DFT results

compound & method & remark & result \\
\hline
cubic ZrMo$_2$ (100) grown on tetragonal Sr$_2$TiO$_4$ (001) & r2SCAN+rVV10 & - & closest atomic contact across the interface 2.03 Å; interface dipole (ID) 1.93 eV \\
cubic CoSi (111) grown on orthorhombic Si$_2$N$_2$O (110) & r2SCAN+rVV10 & - & closest atomic contact across the interface 1.76 Å \\
crystalline OsTa–a-HfSiO$_4$ interface, with 4.5 interfacial O atoms per nm² & r2SCAN meta-GGA & a learned potential made the glass; this method failed its lab check & effective work function (EWF) 4.481 eV \\
GaN (10-10) with a TiAl$_3$ overlayer & r2SCAN meta-GGA & - & interface energy 0.40 J m-2 \\
bcc W (110) grown on cubic LaAlO$_3$ (110) & r2SCAN+rVV10 & - & closest atomic contact across the interface 2.17 Å; interface dipole (ID) 1.53 eV \\
Cu (001) on top of Bi$_2$O$_3$ (010) & r2SCAN+rVV10 & - & interface spacing 1.83 Å \\
diamond (111) with a PdZn overlayer & r2SCAN meta-GGA & - & interface energy 4.61 J m-2 \\
Pb (111) on top of ZrSiO$_4$ (101) & r2SCAN+rVV10 & this method failed a lab check: a work of adhesion's change between two substrates & work of separation W$_{sep}$ 0.64 J m-2; W$_{ad}$ (capped at 2γ_metal) 0.64 J m-2; contact angle 69 degrees \\
tetragonal Pd$_4$S (110) grown on orthorhombic PbO (100) & r2SCAN+rVV10 & this method failed a lab check: work of separation & work of separation W$_{sep}$ 1.24 J m-2 \\
P63/mmc Nd(0001) on Pbcn AlTaO4(010) & r2SCAN+rVV10 & - & closest atomic contact across the interface 2.43 Å; interface dipole (ID) 0.28 eV \\
InAs0.875Sb0.125/Al0.875Ga0.125As0.0625Sb0.9375 on InAs(001) & HSE06 with spin–orbit coupling & - & CBO (second layer − the first layer) 1.339 eV; VBO (first layer − the second layer) -0.069 eV; calculated band gap E$_g$ of the first layer 0.136 eV; calculated band gap E$_g$ of the second layer 1.406 eV \\
O-terminated diamond (001) with a VCoSi overlayer & r2SCAN with HSE06 band edges & this method failed its lab check & Schottky barrier height for electrons 3.71 eV; Schottky barrier height for holes 1.59 eV \\
GaSb/Al$_x$Ga$_{1-x}$Sb (x = 0.875) interface, coherently strained to (001)-oriented Al$_{0.875}$Ga$_{0.125}$Sb & HSE06 with spin–orbit coupling & - & CBO (second layer − the first layer) 0.533 eV; VBO (first layer − the second layer) 0.450 eV; calculated band gap E$_g$ of the first layer 0.487 eV; calculated band gap E$_g$ of the second layer 1.470 eV \\
BiScO$_3$/KTaO$_3$ interface, coherently strained to (001)-oriented Ba$_{0.5}$Pb$_{0.5}$SnO$_3$ & a dielectric-dependent hybrid with spin–orbit coupling & - & VBO (first layer − the second layer) 0.402 eV; calculated band gap E$_g$ of the first layer 3.432 eV; calculated band gap E$_g$ of the second layer 3.540 eV \\
cubic BAs (110) on a monoclinic HfSe$_3$ (001) substrate & r2SCAN+rVV10 with HSE06 band edges & - & VBO (film − the substrate) 0.25 eV; CBO (film − the substrate) 1.18 eV \\
BiOI/HfS$_2$ van der Waals heterostructure & r2SCAN+rVV10 with HSE06 band edges & this method failed a lab check: barrier for holes & VBO (bottom layer − the top layer) -0.074 eV \\
Pmmn Cu3Ge(001) on Immm CsO(010) & r2SCAN+rVV10 with HSE06 band edges & this method failed a lab check: a barrier's change between two metals on one substrate & Schottky barrier height for electrons 2.49 eV; Schottky barrier height for holes 0.73 eV \\
NiRe–a-ZrO$_2$ interface & r2SCAN meta-GGA & a learned potential made the glass; this method failed a lab check: effective work function on HfO₂ & effective work function (EWF) 4.360 eV \\
Pm-3m VTc(111) on Pnma GeS(100) & r2SCAN+rVV10 & this method failed a lab check: work of separation & work of separation W$_{sep}$ 3.12 J m-2 \\
P63/m LaBr3(11-20) on I4/mmm Ca4As2O(001) & r2SCAN+rVV10 & - & work of separation W$_{sep}$ 0.25 J m-2; closest atomic contact across the interface 3.11 Å; interface dipole (ID) 0.38 eV \\
hexagonal AuSn (0001) grown on hexagonal BN (0001) & r2SCAN+rVV10 & this method failed a lab check: work of separation & work of separation W$_{sep}$ 0.44 J m-2 \\
In (101) on top of CaWO$_4$ (112) & r2SCAN+rVV10 & - & interface spacing 1.94 Å \\
β-Ga$_2$O$_3$ (010) with a Mg$_2$Y overlayer & r2SCAN with HSE06 band edges & this method failed its lab check & Schottky barrier height for electrons 0.30 eV; Schottky barrier height for holes 3.89 eV \\
zinc-blende ZnTe (110) on a tetragonal CdSnP$_2$ (110) substrate, fit 2 & r2SCAN+rVV10 with HSE06 band edges & not checked against measurements & VBO (film − the substrate) 0.24 eV; CBO (film − the substrate) 1.07 eV \\